formula & symmetry & system & method & remark & result \\
\hline
ZnBeGe$_{2}$As$_{4}$ & I-42m & point defect Li$_{Zn}$ & HSE06 & - & transition level above valence band (0/-1) 0.02 eV; transition level below conduction band (0/-1) 0.44 eV \\
MgS & F-43m & interstitial Li & HSE06 & - & transition level above valence band (+1/0) 4.43 eV; transition level below conduction band (+1/0) 0.10 eV \\
MoErO$_{4}$F & P2$_{1}$/c & point defect O$_{F}$ & HSE06 & 4f levels left out & transition level above valence band (+3/+2) 0.27 eV; transition level below conduction band (+3/+2) 4.97 eV; transition level above valence band (+2/+1) 1.26 eV; transition level below conduction band (+2/+1) 3.98 eV; transition level above valence band (+1/0) 1.81 eV; transition level below conduction band (+1/0) 3.43 eV \\
CdCu$_{2}$SiSeS$_{3}$ & Cm & point defect Al$_{Si}$ & r2SCAN with HSE06 band edges & - & transition level above valence band (0/-1) 0.12 eV; transition level below conduction band (0/-1) 1.97 eV \\
ZnZrNb2O8 & P2 & interstitial H & HSE06 & - & transition level above valence band (+1/0) 4.26 eV; transition level below conduction band (+1/0) 0.60 eV; transition level above valence band (0/-1) 4.52 eV; transition level below conduction band (0/-1) 0.33 eV \\
24R-silicon carbide & R3m & point defect V$_{Si}$, 3a position with (x, y, z) = (0, 0, 0.71) & r2SCAN with HSE06 band edges & - & transition level above valence band (+2/+1) 1.40 eV; transition level below conduction band (+2/+1) 1.21 eV; transition level above valence band (+1/-1) 1.81 eV; transition level below conduction band (+1/-1) 0.80 eV; transition level above valence band (-1/-2) 2.53 eV; transition level below conduction band (-1/-2) 0.08 eV \\
SbO$_{5}$As & P2$_{1}$2$_{1}$2$_{1}$ & point defect N$_{O}$, 4a position with (x, y, z) = (0.19, 0.02, 0.81) & HSE06 & further charges may be stable & transition level above valence band (0/-1) 2.65 eV; transition level below conduction band (0/-1) 1.32 eV \\
Cd$_{3}$Se$_{2}$S & Cc & point defect F$_{S}$ & DD-RSH-CAM & - & transition level above valence band (+1/0) 2.17 eV; transition level below conduction band (+1/0) 0.02 eV \\
CsN$_{2}$H$_{5}$ & Pnma & point defect V$_{N}$, 4c position, (x, y, z) = (0.49, 0.25, 0.74) & DD-RSH-CAM & further charges may be stable & transition level above valence band (+1/0) 5.87 eV; transition level below conduction band (+1/0) 0.12 eV \\
barium indium phosphide Ba$_{3}$In$_{2}$P$_{4}$ & C2/c & point defect Cr$_{In}$ & r2SCAN+rVV10 with HSE06 band edges & - & transition level above valence band (+1/0) 0.67 eV; transition level below conduction band (+1/0) 1.15 eV; transition level above valence band (0/-1) 0.96 eV; transition level below conduction band (0/-1) 0.86 eV; transition level above valence band (-1/-2) 1.31 eV; transition level below conduction band (-1/-2) 0.51 eV \\
BaGeSi$_{3}$O$_{9}$ & P-6c2 & point defect N$_{O}$, on the crystallographic 6k site with (x, y, z) = (0.41, 0.26, 0.25) & r2SCAN with HSE06 band edges & - & transition level above valence band (0/-1) 2.37 eV; transition level below conduction band (0/-1) 3.63 eV \\
diamond (carbon) & - & Ge$_{C}$–C$_{i}$ & r2SCAN & Ge_C–C_i(-2) may not be converged & transition level above valence band (-1/-2) 4.61 eV \\
chalcopyrite copper aluminum diselenide & - & point defect V$_{Cu}$ & r2SCAN with HSE06 band edges & - & transition level above valence band (0/-1) 0.11 eV; transition level below conduction band (0/-1) 2.17 eV \\
magnesium tin oxide MgSn$_{2}$O$_{5}$ & Cmcm & point defect Mg$_{i}$ & HSE06 & further charges may be stable & transition level above valence band (+2/+1) 3.41 eV; transition level below conduction band (+2/+1) 0.19 eV; transition level above valence band (+1/0) 3.55 eV; transition level below conduction band (+1/0) 0.05 eV \\
PtCdGeO$_{5}$ & C2/c & point defect V$_{Pt}$ & r2SCAN with HSE06 band edges & further charges may be stable & transition level above valence band (-2/-4) 1.32 eV; transition level below conduction band (-2/-4) 1.04 eV \\
α-calcium fluoride & - & V$_{Ca}$–V$_{Ca}$ & PBE0 & the host may rearrange around v_Ca–v_Ca(0); the host may rearrange around v_Ca–v_Ca(-1) & transition level above valence band (0/-1) 1.94 eV \\
monoclinic HfO2 & P21/c & Al on Hf's site next to In on Hf's site & HSE06 & the host may rearrange around Al_Hf–In_Hf(0) & transition level above valence band (0/-2) 1.57 eV; transition level below conduction band (0/-2) 4.12 eV \\
strontium trisulfide & P-42$_{1}$m & point defect F$_{S}$, at (0.18, 0.68, 0.47) on a 4e lattice site & HSE06 & - & transition level above valence band (+1/0) 0.49 eV; transition level below conduction band (+1/0) 2.10 eV; transition level above valence band (0/-1) 0.87 eV; transition level below conduction band (0/-1) 1.71 eV \\
BaCu2GeSe4 & P3121 & La on Ba's site & r2SCAN+rVV10 with HSE06 band edges & - & transition level above valence band (+1/0) 1.66 eV; transition level below conduction band (+1/0) 0.01 eV \\
strontium scandium aluminum oxide Sr$_{6}$Sc$_{2}$Al$_{4}$O$_{15}$ & C2 & point defect Sr$_{Sc}$ & r2SCAN with HSE06 band edges & - & transition level above valence band (0/-1) 1.44 eV; transition level below conduction band (0/-1) 4.34 eV \\
LaCuS2 & P21/c & Mg on Cu's site & HSE06 & further charges may be stable & transition level above valence band (+1/0) 2.17 eV; transition level below conduction band (+1/0) 0.02 eV \\
indium aluminum telluride InAlTe$_{3}$ & Cc & point defect Te$_{In}$ & r2SCAN+rVV10 with HSE06 band edges & further charges may be stable & transition level above valence band (0/-1) 0.63 eV; transition level below conduction band (0/-1) 0.98 eV; transition level above valence band (-1/-2) 1.36 eV; transition level below conduction band (-1/-2) 0.25 eV; transition level above valence band (-2/-3) 1.40 eV; transition level below conduction band (-2/-3) 0.20 eV \\
Cd$_{2}$SeS & P3m1 & point defect Se$_{Cd}$, on the 1b lattice site, (x, y, z) = (1/3, 2/3, 0.48) & HSE06 & - & transition level above valence band (+2/+1) 0.29 eV; transition level below conduction band (+2/+1) 1.44 eV; transition level above valence band (+1/0) 0.62 eV; transition level below conduction band (+1/0) 1.11 eV; transition level above valence band (0/-2) 1.63 eV; transition level below conduction band (0/-2) 0.11 eV \\
ZnSrAsF & P4/nmm & point defect Co$_{Zn}$ & HSE06 & - & transition level above valence band (0/-1) 0.85 eV; transition level below conduction band (0/-1) 0.66 eV \\
thallium copper tantalum sulfide Tl$_{3}$Cu$_{3}$Ta$_{2}$S$_{8}$ & C2 & point defect V$_{Ta}$ & HSE06 & - & transition level above valence band (-3/-5) 2.24 eV; transition level below conduction band (-3/-5) 0.38 eV \\
calcium acid pyrophosphate & C2/c & point defect F$_{O}$, crystallographic site 8f, atomic coordinates (0.09, 0.24, 0.6) & r2SCAN with HSE06 band edges & - & transition level above valence band (+1/-1) 4.79 eV; transition level below conduction band (+1/-1) 2.91 eV \\
Au3ScO6 & P-1 & Mg on Sc's site & r2SCAN with HSE06 band edges & further charges may be stable & transition level above valence band (0/-1) 0.36 eV; transition level below conduction band (0/-1) 2.17 eV \\
zinc orthostannate & P4$_{1}$22 & point defect Sn$_{i}$ & r2SCAN with HSE06 band edges & - & transition level above valence band (+2/+1) 3.15 eV; transition level below conduction band (+2/+1) 0.11 eV; transition level above valence band (+1/0) 3.23 eV; transition level below conduction band (+1/0) 0.03 eV \\
anti-bixbyite magnesium nitride & - & point defect O$_{N}$, 24d site (0.28, 0, 0.25) & HSE06 & - & transition level above valence band (+1/0) 2.72 eV; transition level below conduction band (+1/0) 0.03 eV \\
β-gallium oxide & C2/m & point defect O$_{i}$ & HSE06 & further charges may be stable & transition level above valence band (+3/+2) 0.35 eV; transition level below conduction band (+3/+2) 3.86 eV; transition level above valence band (+2/+1) 0.43 eV; transition level below conduction band (+2/+1) 3.78 eV; transition level above valence band (+1/0) 1.22 eV; transition level below conduction band (+1/0) 2.99 eV \\
calcium zinc oxide CaZn$_{3}$O$_{4}$ & Cm & point defect V$_{Zn}$, 2a position with (x, y, z) = (0.24, 0, 0.89) & HSE06 & further charges may be stable & transition level above valence band (+4/+2) 0.05 eV; transition level below conduction band (+4/+2) 2.97 eV; transition level above valence band (+2/0) 0.84 eV; transition level below conduction band (+2/0) 2.18 eV; transition level above valence band (0/-2) 1.38 eV; transition level below conduction band (0/-2) 1.64 eV \\
anti-Ruddlesden-Popper Ca4Sb2O & I4/mmm & Te on Sb's site & r2SCAN+rVV10 with HSE06 band edges & - & transition level above valence band (+1/0) 1.53 eV; transition level below conduction band (+1/0) 0.01 eV \\